Formula  Symmetry  System  experimental value  Method  Remark  Result
rutile vanadium dioxide  P4_2/mnm  under biaxial strain of +2.4% in the (001) plane  -  PBE  -  magnetization M 0.33 μ_B/atom
rhombohedral B4AlNAs4  R3m  -  -  PBEsol  -  CBM effective mass 0.41 m_e
ordered W0.5Mo0.5Se2  -  2D form  -  HSE06@PBE  -  calculated min. direct gap 1.994 eV
Co  I4/mmm  -  Co (hexagonal): saturation moment per atom 1.715 μB (saturation moment at 0 K)  LDA  -  magnetization M 1.64 μ_B/atom
orthorhombic MgSiAs2O8  Amm2  -  -  PBEsol  doubtful  directionally averaged hole effective mass (harmonic mean) 2.899 m_e
HfTiSn2O8  P3m1  +1.5% uniaxial strain along [0001]  -  PBE  -  volume per atom 28.7 Å³/atom
trigonal SnTi2MoS8 (tin titanium molybdenum sulfide)  P3m1  fixed SnHf2MoS8 cell  -  optB88-vdW  -  electronic DOS in a window of about ±0.4 eV centered on the Fermi energy 0.357 states/eV per atom
hexagonal Pd2RuIrGe2 (palladium ruthenium iridium germanide)  P-6m2  -  -  SevenNet-l3i5 (machine-learned potential)  -  formation energy per atom -0.19 eV/atom